1. a-InGaZnO4 obtained at a quenching rate of 3 K ps⁻¹, O atom (bonded to 3 In; 3.87 Å from the defect) at interstitial H (charge -1; as H on metal; nearest metals Ga at 1.6 Å, Zn at 1.8 Å, Zn at 2.5 Å, Ga at 2.6 Å and Zn at 2.7 Å): r²SCAN (remark: not checked against measurements; a learned potential made the glass; usually not the lowest form at this charge; without the cell's charged background, about 0.2 eV higher per unit of positive charge; with the core hole its sign may differ) initial-state O 1s core-level binding energy shift relative to the O average in the defect-free film -0.64 eV, O 1s binding energy shift without final-state effects, relative to the same atom in the absence of the defect 0.08 eV